compound; symmetry; case; theory; density of states within about 0.2 eV of the Fermi level [states/eV per atom]
Sn2NbS6; C2/m; 2D form, 2 layers; SOGGA; 0.217
PtPd3Cu3; R-3; (0001) surface, 8.7 Å film; PBEsol; 1.056